Formula; Symmetry; Case; Method; Remark; Average electron effective mass [mₑ]; observed
Mo2WS6; P3m1, No. 156; +2% strain along [11-20], no Poisson relaxation; GFN1-xTB (tight binding); doubtful: it relaxed to a cell whose proportions differ from the given one's by over 8%; 0.82; -
magnesium orthogermanate; P-3m1, No. 164; -; DFT-PBE; -; 0.37; -
GeSiS2Se2; P1, No. 1; P1 site ordering, fraction of unlike pairs = 58%; DFT-r2SCAN; -; 0.80; -
Al3PAs2; P3m1, No. 156; [11-20], [0001] shear strain component = +4.5%; DFT (LDA); -; 0.32; -
Hg2Pb2S3Se; P3m1, No. 156; under 3 GPa; DFT-PBE; -; 0.15; -
ZrK4CO6; C2, No. 5; lattice fixed to that of K4TiCO6; DFT-r2SCAN; -; 0.59; -
WO3; Cmcm; -3% uniaxial strain along [100], other dimensions held; DFT-PBE; -; 0.35; unstrained WO3 (P21/c): electron mass 0.9 m_e (298 K, approximate value)
bismuth tantalate; I41/a, No. 88; -; WC; -; 1.15; -
rock-salt magnesium oxide; -; -; PBE+D3; -; 0.35; -
MoW3O12; Pmm2, No. 25; under uniaxial strain of +1.5% in the [001] direction; DFT-PBEsol; doubtful; 0.23; -
hexagonal boron nitride; -; -3% (0001) biaxial strain; vdW-DF; -; 0.54; -
NaN3; C2/m; at 6 GPa; rev-vdW-DF2; doubtful; 2.09; -